Calculated properties

| crystal | symmetry | method | result |
|---|---|---|---|
| Sc3TaRh12 | P4/mmm | r2SCAN | nearest neighbours (Rh–Rh) 2.70 Å; nearest neighbours (Ta–Rh) 2.70 Å; nearest neighbours (Sc–Rh) 2.75 Å |
| ordered HfNi₂Ga₀.₅Al₀.₅ | P3̄m1 | r2SCAN | nearest neighbours (Ni–Al) 2.43 Å; nearest neighbours (Ni–Ga) 2.43 Å; nearest neighbours (Hf–Ni) 2.68 Å |
| CaFe₂Si₂B | P4/mmm | r2SCAN | nearest neighbours (Fe–B) 1.99 Å; nearest neighbours (Fe–Si) 2.41 Å; nearest neighbours (Ca–B) 2.62 Å |
| Sc4Ir2Ag | R-3m | r2SCAN | nearest neighbours (Sc–Ir) 2.69 Å; nearest neighbours (Sc–Ag) 2.86 Å |
| CaCeI₆ | C2/c | r2SCAN+rVV10 | nearest neighbours (Ce–I) 3.02 Å; nearest neighbours (Ca–I) 3.10 Å |
| Ca₂MgZn₁₆ | R3m | r2SCAN | nearest neighbours (Zn–Zn) 2.57 Å; nearest neighbours (Mg–Zn) 2.70 Å; nearest neighbours (Ca–Zn) 2.99 Å |
| K₄U₃PuS₈ | R3̄m | r2SCAN+rVV10 | nearest neighbours (U–S) 2.82 Å; nearest neighbours (Pu–S) 2.83 Å; nearest neighbours (K–S) 3.17 Å |
| La₄YSc₃Se₈ | R3̄m | r2SCAN | nearest neighbours (Sc–Se) 2.77 Å; nearest neighbours (Y–Se) 2.84 Å; nearest neighbours (La–Se) 3.00 Å |
| U₂AsON | P3m1 | r2SCAN | nearest neighbours (U–N) 2.26 Å; nearest neighbours (U–O) 2.32 Å; nearest neighbours (U–As) 2.96 Å |
| ZrTiPdAg | P4mm | r2SCAN | nearest neighbours (Ti–Ag) 2.77 Å; nearest neighbours (Zr–Pd) 2.79 Å |
| PdPt₆Ge | Fmmm | r2SCAN | nearest neighbours (Pd–Pt) 2.73 Å; nearest neighbours (Pt–Ge) 2.73 Å; nearest neighbours (Pt–Pt) 2.74 Å |
| Ag2Ga3Al4 | C2/m | r2SCAN | nearest neighbours (Ga–Al) 2.78 Å; nearest neighbours (Ag–Al) 2.82 Å |